We ran PET-OMat-S (machine-learned potential) on RuPSe (space group P2<sub>1</sub>/c) (ε<sub>biax</sub> = +2.25% in the (001) plane) and found that its V/N is 17.2 Å^3/atom.
When MoSTe (space group R3m) (+2% biaxial strain in (0001), no Poisson relaxation) is calculated with evGW0@r2SCAN (remark: doubtful: the step to a band edge, which was taken from another method's bands, may not hold here), the calculated band-gap energy is 0.75 eV.